DFT results

An O atom (bonded to 1 In and 3 Zn at 1.98 to 2.16 Å) in non-crystalline In-Zn oxide of metal composition In:Zn = 1:3 (quenched sample no. 5, free of defects) was studied in r²SCAN with semicore states (remark: such values missed their lab check; a learned potential made the glass), where its quadrupole coupling C_Q of ¹⁷O equals -1.96 MHz.
Zn diffusion along the coincidence interface of Cu(111) with Al-terminated α-Al2O3(0001) (matched at 13:4 surface cells, rotated by 13.9°, Al2O3 strained by -4.2% and -4.2%) was studied in DFT (r2SCAN) (remark: this method missed its lab check; an idealized interface; metastable, as the host can rebuild around the defect; the cell's two interfaces act on each other across the thin layer), where its activation energy including any defect formation (along [-101]) equals 1.57 eV, its activation energy including any defect formation (along [1-21]) equals 1.57 eV, its activation energy in the easiest direction minus the bulk's equals -0.33 eV and its activation energy in the easiest direction minus the bulk's, plus the segregation energy equals -0.89 eV.
the fifth transition state in the aqueous oxidation of the In-P bond of In(OH)2(H2O)-PH2 (a cluster model of InP) by H2O2 (2 further explicit waters, etchant at 1 mol/L, multistep oxidation; at this point: 2 H transfers) was studied in B3LYP-D4/C-PCM, where its In-P distance (bond to the leaving group) equals 2.555 Å and its magnitude of the imaginary frequency equals 384 cm-1.
a 4-atom magnesium cluster on the bare (001) face of β-Mo2N (prior to any reaction with the substrate) was studied in r²SCAN+rVV10 (remark: this method missed its lab check; a larger cell may hold a lower, longer shape; the slab's magnetism may be an artefact; the heaped form may be barely stable, or a saddle), where its energy of the heaped or upright form less the flat-lying form equals 2.08 eV.
Within LAK on r²SCAN geometries, an O atom (neighbours Zn at 1.98 Å (which has 4 O), Zn at 1.98 Å (4 O), Zn at 2.01 Å (4 O), Zn at 2.03 Å (4 O); 2.69 Å from the defect) at an O vacancy (charge +2; the missing O was bonded to 1 Ga and 2 Zn; nearest metals Zn at 1.9 Å, Ga at 2.4 Å, Zn at 2.4 Å, Ga at 2.7 Å and Zn at 2.8 Å) in non-crystalline Ga-Zn oxide of metal composition Ga:Zn = 1:1 (remark: such values missed their lab check; a learned potential made the glass) is found to have a quadrupole coupling C_Q of ¹⁷O of -2.17 MHz and a field-gradient asymmetry η of 0.72.
Within DFT (r2SCAN), beryllium diffusing by the vacancy mechanism in tetragonal Ti2CN in I41/amd (ordered compound, not a random alloy, X_Ti–V_Ti pair (X = migrating atom)) is found to have a Bader charge of Be (in the lowest state) of 1.71 e, a magnetic moment of Be (in the lowest state) of 0 μB, a relaxation volume (in the lowest state) of -3.3 Å³, a shortest Be-N distance (in the lowest state) of 1.69 Å and a shortest Be-C distance (in the lowest state) of 1.78 Å.
Within HSE06 on r²SCAN geometries, an O atom (bonded to 3 Ga; 2.89 Å from the defect) at an O vacancy holding one H (charge -1; as H on metal; the missing O was bonded to 2 In and 1 Ga; nearest metals In at 1.9 Å, In at 2.1 Å, Ga at 2.4 Å, Ga at 3.3 Å and Ga at 3.4 Å) in amorphous multicomponent oxide with In, Ga and Zn cations in a mole ratio of 3:2:1 (remark: such values missed their lab check; a learned potential made the glass; it may ionize in a larger cell; metals trap two of the electrons, and in HSE06 such forms are almost never as stable as charge +1) is found to have a quadrupole coupling C_Q of ¹⁷O of 5.30 MHz.
Fluorine at the oxygen position next to germanium at the yttrium position in C-type Y2O3 (charge -1, spin 1/2, on the Y site with 6 O at a mean 2.28 Å, about C1 symmetry, nucleus: O with 3 Y at 2.18 to 2.20 Å, 3.18 Å from the atom with the most spin) was studied in r²SCAN on HSE06 geometries (remark: in a test radical the isotropic part was over 25% off the all-electron value), where its isotropic ¹⁷O hyperfine coupling a equals -12.6 MHz and its axial ¹⁷O hyperfine coupling b (A∥ = a + 2b) equals -2.92 MHz.